Computed values

Ag2 Ge1 Hg1 Se4 (I-4, No. 82) / r2SCAN / volume per atom: 26.6 Å³/atom
ε-tantalum(III) nitride (P-62m, No. 189) / r2SCAN, quasi-harmonic to first order / average linear CTE at 300 K (r2SCAN): 4.1 ppm/°C / mean αL (r²SCAN, 300–1000 K): 5.17 ppm/°C / average Grüneisen parameter at 300 K (r2SCAN): 1.49 / constant-volume thermal pressure coefficient at 300 K from the r2SCAN functional: 3.91 MPa/K [experiment: linear thermal expansion coefficient = 3.2 10⁻⁶/K (ε, hexagonal)]
Hg2 Se3 Zn1 (Imm2, No. 44) / r2SCAN+rVV10 / Debye average elastic wave velocity (vm): 1.68 km s⁻¹ / maximum sound velocity over all directions: 3.54 km s⁻¹ / slowest speed of sound in any crystal direction: 1.11 km s⁻¹ / acoustic impedance Z (polycrystal): 24.2 MRayl / Cahill's glass limit of the phonon thermal conductivity at 300 K: 0.38 W/(m·K)
scandium orthoaluminate perovskite / full matrix elements in PBEsol, on HSE06's bands / mobility of electrons from a full-matrix-element calculation: 4 cm²/Vs